Calculations on RuSr3LiO6(10-11) [R-3c, #167] (top layer half a layer of LiSr, then O, from the bulk band edges) with HSE yield an electron affinity of 2.36 eV.
With r²SCAN, we obtain for SnZnLa2O6(10-14) [R-3, #148] (top layer 2 O, then La2ZnSnO2, from the bulk band edges) an electron affinity of 2.38 eV.
Calculations on TmRbS2(10-14) [R-3m, #166] (top layer S, then RbTm, from the bulk band edges) with r2SCAN+rVV10 (remark: 4f levels left out) yield an electron affinity of 2.21 eV.
Calculations on AlCa3P3(001) [Pnma, #62] (top layer half a layer of Ca, then Ca, from the bulk band edges) with HSE yield an electron affinity of 1.21 eV.
With HSE, we obtain for ZnBi2F12(010) [P-1, #2] (top layer half a layer of F, then Bi, half a layer of F and Zn, from the bulk band edges) an electron affinity of 8.05 eV.
Calculations on the (001) surface of Ca2CrTaO6 [P21/c] (ending in Ca2O2 over 2 O, from the bulk band edges) with r2SCAN+U yield an electron affinity of 0.89 eV.
With HSE, we obtain for the (001) surface of ZrF4 [P21/c] (ending in F over F and Zr, from the bulk band edges) an electron affinity of 4.98 eV.
Calculations on the (310) surface of AgTaO(SeO3)2 [Cmcm] (ending in OSe (out of O2Se) over 2 O, half a plane of Ag, Se, 2 O, O (out of O2Se) and Ta2O2, from the bulk band edges) with HSE yield an electron affinity of 2.57 eV.
With r2SCAN+rVV10, we obtain for HgRb6Se4(11-20) [P6_3mc, #186] (top layer Rb, then RbSe, from the bulk band edges) an electron affinity of 1.31 eV.
With r2SCAN+rVV10, we obtain for orthorhombic diantimony triselenide(101) (top layer Se, then Se, from the bulk band edges) an electron affinity of 4.82 eV. Measurements on Sb2Se3 (Pnma) find an electron affinity of 4.15 eV.
With r2SCAN+U, we obtain for the (011) surface of MnTaO4 [P2/c] (ending in O over Mn, from the bulk band edges) an electron affinity of 5.07 eV.
With r²SCAN, we obtain for a (001) slab of mcbirneyite (copper(II) orthovanadate) (top layer O, then O and Cu, from the bulk band edges) an electron affinity of 5.60 eV.
With r2SCAN+U, we obtain for MoCa2O4(010) [Pbca, #61] (top layer O, then Ca, from the bulk band edges) an electron affinity of 2.92 eV.
Calculations on ordered Ta1.8Nb0.2O5(100) [I-4, #82] (top layer half a layer of O, then TaO, from the bulk band edges) with HSE yield an electron affinity of 4.09 eV.
Calculations on SnMgCu2Te4(101) [I-42m, #121] (top layer half a layer of Mg, then Te, from the bulk band edges) with r2SCAN+rVV10 yield an electron affinity of 4.79 eV.
Calculations on ZrPdF6(0001) [R-3, #148] (top layer half a layer of Pd, then 3 F, from the bulk band edges) with r²SCAN yield an electron affinity of 5.68 eV.
With r²SCAN, we obtain for zinc disulfide(100) [Pa-3, #205] (top layer S, then Zn, from the bulk band edges) an electron affinity of 3.47 eV.
Calculations on the (11-20) surface of ZnSe [R3m] (ending in ZnSe over ZnSe, from the bulk band edges) with HSE yield an electron affinity of 3.86 eV. In the lab, ZnSe (cubic, F-43m) shows an electron affinity of 4.09 eV.
With r²SCAN, we obtain for the (11-20) surface of wurtzite ZnS [P63mc] (ending in ZnS over ZnS, from the bulk band edges) an electron affinity of 3.52 eV. Measurements on ZnS (zincblende, F-43m) find an electron affinity of 3.9 eV.
Calculations on the (101) surface of Li4UO5 [I4/m] (ending in Li over O, from the bulk band edges) with HSE yield an electron affinity of 2.03 eV.
With HSE, we obtain for Mn3Zn3O8(001) [C2/m, #12] (top layer Zn, then O, from the bulk band edges) an electron affinity of 5.07 eV.
With HSE, we obtain for the (011) surface of CaSn2F6 [P-1] (ending in SnF over F, F and CaF, from the bulk band edges) an electron affinity of 2.57 eV.
Calculations on the (001) surface of La5Gd3O12 [P1] (ending in La3GdO6 over LaO2 and La2O, from the bulk band edges) with r²SCAN yield an electron affinity of 0.58 eV.
With HSE, we obtain for Cr3Sr2O8(001) [P-1, #2] (top layer Sr, then 4 O, from the bulk band edges) an electron affinity of 0.80 eV.